Pb8Te (I4/mmm) | DFT-PBEsol | formation enthalpy -0.02 eV/atom
Pu2Pd2In (P4/mbm) | PET-OMat-S (machine-learned potential) (remark: not the ground state) | formation enthalpy -0.56 eV/atom
TiTaAl (P63/mmc) | DFT-PBEsol | formation enthalpy -0.31 eV/atom
Mg2Pb3S4Se (R-3m) | LAK (remark: doubtful: it includes the strain energy of another functional's geometry) | formation enthalpy -1.01 eV/atom
Ba4CuAgO8 (Cmmm) | OFR2 (remark: doubtful: it includes the strain energy of another functional's geometry) | formation enthalpy -1.82 eV/atom
NiSnSb2 (P3m1) | SevenNet-0 (machine-learned potential) (remark: doubtful: it relaxed to a cell whose proportions differ from the given one's by over 8%) | formation enthalpy 0.07 eV/atom
Nb5Sn (Cmmm) | r²SCAN+SOC (remark: doubtful: it includes the strain energy of another functional's geometry) | formation enthalpy -0.13 eV/atom
BaPtAl2 (Cmcm) | rMS-RPBEl (remark: doubtful: it includes the strain energy of another functional's geometry) | formation enthalpy -0.77 eV/atom
DyCd2 (P6/mmm) | BEEF-vdW (remark: doubtful: it includes the strain energy of another functional's geometry) | formation enthalpy -0.30 eV/atom
monoclinic ZrMo2O8 (C2/c) | DFT-PBEsol | formation enthalpy -2.44 eV/atom
YAu2Ga2 (I4/mmm) | PET-MAD-S 1.6 (machine-learned potential) | formation enthalpy -0.64 eV/atom
Cu3Sn2Bi (P63/mmc) | DFT (r2SCAN) | formation enthalpy 0.07 eV/atom
HfZr3Mo2Si4 (Amm2) | DFT-PBEsol | formation enthalpy -0.86 eV/atom
Ga5BAs6 (Pm) | DFT-PBEsol | formation enthalpy -0.18 eV/atom
In3Au2SbP4 (Cm) | TM (remark: doubtful: it includes the strain energy of another functional's geometry) | formation enthalpy 0.10 eV/atom
AlAsO4 (P21) | DFT-PBEsol | formation enthalpy -2.00 eV/atom [experimental value: AlAsO4 (P3121): formation enthalpy -1431.1 kJ/mol (298.15 K)]
YAgAl (P-6m2) | DFT (LDA) (remark: doubtful: it includes the strain energy of another functional's geometry) | formation enthalpy -0.45 eV/atom
BiS2 (C2/m) | rev-vdW-DF2 | formation enthalpy -0.42 eV/atom
La2YMn4Sn4 (Immm) | PET-OMat-S (machine-learned potential) (remark: not the ground state) | formation enthalpy -0.33 eV/atom
DyNiSb2 (P4/nmm) | DFT-PBEsol | formation enthalpy -0.75 eV/atom
In2AlAs3 (P-3m1) | MACE-MPA-0 (machine-learned potential) | formation enthalpy -0.10 eV/atom
MgTaPt2 (P4/mmm) | DFT (LDA) (remark: doubtful: it includes the strain energy of another functional's geometry) | formation enthalpy -0.77 eV/atom
TiPdGe (P63mc) | DFT (LDA) (remark: doubtful: it includes the strain energy of another functional's geometry) | formation enthalpy -0.69 eV/atom
Y2Cr3Al (R-3m) | DFT (r2SCAN) (remark: doubtful: it includes the strain energy of another functional's geometry) | formation enthalpy 0.36 eV/atom